First-principles data

HSE12s+SOC run on SrPtZn intermetallic [P6̄m2, hexagonal], (112̄0) face, 8.6 Å thick finished: work function φ = 3.07 eV
MVS run on La₂Pd₂In intermetallic [P4/mbm, tetragonal], (100) face, 11.7 Å thick finished: work function φ = 2.71 eV
PBEsol run on Co2Ge3 [C2/c], (010) surface, 7.4 Å film finished: work function φ = 4.51 eV
HISS run on Sc₂MnGe₂ (scandium manganese germanide) [P4/mbm, tetragonal], (100) face, 6.5 Å thick (remark: not the ground state) finished: work function φ = 3.34 eV
PBEsol run on Co₃Zn intermetallic [P4/mmm, tetragonal], (110) face, 5.3 Å thick finished: work function φ = 4.80 eV
LDA run on Ca₄YSe₅ (calcium yttrium selenide) [I4/m, tetragonal], (100) face, 9.2 Å thick (remark: doubtful) finished: work function φ = 2.74 eV
HSE06 run on LaYAg₂ intermetallic [Fm3̄m, cubic], (110) face, 5.2 Å thick finished: work function φ = 2.98 eV
HSEsol run on NiAg₂Al₄ intermetallic [I4mm, tetragonal], (100) face, 7.1 Å thick (remark: doubtful: the cells may differ in a second way, such as a distortion that only some of them made, so their differences needn't come from the stated change) finished: work function φ = 4.28 eV
HSE06 run on Ti₆Al₂O (titanium aluminum oxide) [P3̄m1, trigonal], (101̄0) face, 9.9 Å thick finished: work function φ = 4.04 eV
r2SCAN run on Cu₇Zn₂Ga₂ intermetallic [Imm2, orthorhombic], (010) face, 10.8 Å thick finished: work function φ = 4.41 eV
r2SCAN run on Y₄RuIr₂ intermetallic [R3̄m, rhombohedral], (101̄1) face, 8.1 Å thick finished: work function φ = 2.67 eV
HSE06 run on Ce₂Pd₂Pb intermetallic [P4/mbm, tetragonal], (100) face, 3.9 Å thick finished: work function φ = 3.34 eV